Formula  Symmetry  Theory  Remark  Basal-plane ρ$_e$-ph at room temperature [micro-ohm cm]  Phonon-limited electrical resistivity ρ$_c$ at room temperature [micro-ohm cm]  λ$_{ep}$  Electron mean free path at room temperature [nm]
W2AlC  P63/mmc  r2SCAN  -  29.52  50.49  0.796  3.166
tetragonal ZrRhPdAl  I$\bar{4}$m2  PBEsol  doubtful  58.79  35.13  0.185  11.13